Simulation summary

Crystal  Symmetry  Case  Functional  Remark  Result
reaction ZrCp2Cl2(g) + Si3H8(g) → ZrSi2(s) + 2 CpH(g) + SiCl2(g) + 3 H2(g)  -  -  optB88-vdW//rev-vdW-DF2  this method missed its lab check, putting depositions too far uphill  electronic reaction energy 3.07 eV; reaction free energy with each gas at 1 bar (200 °C) 0.57 eV; reaction free energy with each gas at 1 bar (300 °C) 0.09 eV; reaction free energy with each gas at 1 bar (400 °C) -0.39 eV
anatase TiO2  I41/amd  Ni on Ti's site, charge -2, spin 1, about D2d symmetry, nucleus: Ni with 6 O at 2.01 to 2.09 Å, part of the defect and with the most spin  PBEsol on HSE06 geometries  transition-metal guests' couplings missed their lab check; the orbital term is left out, and may be large  axial ⁶¹Ni hyperfine coupling b (A∥ = a + 2b) 0.39 MHz
baddeleyite (ZrO$_{2}$)  -  N–N complex (NO–NO), charge -1, spin 1/2, on the O site with 4 Zr at a mean 2.21 Å and the O site with 4 Zr at a mean 2.21 Å, about Ci symmetry, nucleus: Zr with 5 O at 2.07 to 2.30 Å and 2 N at 2.12 to 2.26 Å, 2.12 Å from the atom with the most spin, mean of 2 alike  DD-PBE0 on HSE06 geometries  this charge is never the stable one; the sign means little, as η is near 1  quadrupole coupling eQVzz/h of ⁹¹Zr 31.0 MHz
amorphous Al2O3 on amorphous InGa3Zn2O8  -  O atom (bonded to 3 Al at 1.75 to 1.96 Å; 2.3 Å from the defect's centre; 5.4 Å into the amorphous Al2O3 from the other interface) at an O vacancy (charge +2; 5.2 Å into the amorphous Al2O3 from the interface) in a stack  PBEsol ΔSCF on HSE06 geometries  atoms' shifts narrowly missed their lab check; one small model of the interface  core-level O 1s binding-energy shift (relative to the same atom without the defect) 0.86 eV; initial-state part of the O 1s shift (relative to the same atom without the defect) 0.97 eV; final-state (screening) part of the O 1s shift (relative to the same atom without the defect) -0.11 eV
gaseous V(NtBu)I3  -  name: (tert-butylimido)triiodovanadium  ωB97M-V//ωB97X-D3(BJ)  not checked against measurements; includes a large, rough spin-orbit shift  vertical ionization energy 8.81 eV
a-InGaZnO$_{4}$ (6.9 OH/nm²)  -  band of the Si-H stretch of SiH2 bonded to N and O (the lower in wavenumber of 2 such; one mode per cell) at the reacting site before the step O-H* + O-SiH2(NHtBu)* → (O)2SiH2* + tBuNH2 (earlier: SiH2(NHtBu)2 binds at O-H and loses NHtBu as tBuNH2), computational cell 1.2 nm² in area  PBEsol  one small patch, and a learned potential made the glass  mean length of the stretching bonds 1.504 Å
reactant complex of the gas-phase protolysis WH2Cp2 + HBr → WH2CpBr + CpH  -  calculated as a singlet  PBE0-D3(BJ)//ωB97X-D3(BJ)  not checked against measurements  enthalpy at 298 K relative to the separated reactants -41.2 kJ/mol
Si$_{2}$H$_{6}$* → SiH$_{3}$SiH$_{2}$* + H* step on Si-terminated NiSi$_{2}$(111) at a CO precoverage of 7.8 nm⁻²  -  slab area 1.15 × 10⁻¹⁴ cm² per cell  optB88-vdW//rev-vdW-DF2  the same calculation in rev-vdW-DF2 missed its lab check on clean surfaces' barriers; the layer has a lower arrangement that the search missed; the surface itself rearranges; counts from the reactant's rearranged layer; the top may be too high, as its layer is in a higher form than the reactant's; the layer is metastable; only an estimate, as no saddle converged  energy of the transition state less that on the clean surface, both relative to the gas -0.21 eV